First-principles data

According to DFT (LDA), the RbHgBr3 (001) surface in C2/m (10.2 Å film) has an ionization potential (IP) of 6.49 eV.
According to TPSS, the Pb4CdS3Se2 (100) surface in I4mm (4.2 Å film) has an ionization potential (IP) of 5.05 eV.
According to DFT-HSE06, the SrCuInSe3 (001) surface in P21/m (17.0 Å film) has an ionization potential (IP) of 5.50 eV.
At the DFT (LDA) level, the MgAg2GeS4 (100) surface in I-4 (14.1 Å film) shows an ionization potential (IP) of 6.26 eV.
At the vdW-DF3-opt1 level, the RbK2I3 (100) surface in Immm (10.0 Å film) shows an ionization potential (IP) of 5.44 eV.
At the r²SCAN+rVV10 level, the Cs3F2Cl (10-10) surface in P-3m1 (11.4 Å film) shows an ionization potential (IP) of 5.61 eV.
According to rVV10, a two-dimensional crystal of HfP2O6F2 in P-3m1 (1 layer) has an ionization potential (IP) of 8.09 eV.
According to DFT-r2SCAN, the KRuPb2O6 (010) surface in P21/c (6.3 Å film) has an ionization potential (IP) of 5.23 eV.
At the MS1 level, the CsInBr3 (010) surface in P-1 (7.5 Å film) shows an ionization potential (IP) of 5.80 eV.
According to DFT (LDA), a sheet of GeO in Pmn21 (4 layers) has an ionization potential (IP) of 5.06 eV.
According to r²SCAN+D4, the CuInO3 (11-20) surface in R3m (10.2 Å film) (remark: doubtful: the cells may differ in a second way, such as a distortion that only some of them made, so their differences needn't come from the stated change) has an ionization potential (IP) of 6.08 eV.
According to DFT-PBEsol, the CsPSSe2 (110) surface in Immm (11.4 Å film) has an ionization potential (IP) of 4.88 eV.